RPBE ΔSCF on r²SCAN+rVV10 geometries predicts that a surface Ta atom (bonded to 5 N, and to N of the adsorbate; 0.5 Å below the adsorbate-free surface's top heavy atom) beside reacted SiMe3(NHSiMe3) (split into C3H10NSi (on Ta) and C3H9Si (on Ta)) on distorted cubic TaN(100) without adsorbates (adsorption density 0.65 nm⁻²) (remark: its lab check passed, but had no case like this; the thin slab distorts; the surface is metastable, as it has a lower form; the slab is probably too thin, so it may be 0.4 eV off; other products may be lower) has an EB(Ta 4f7/2) − EB(substrate Ta 4f7/2) of 0.01 eV.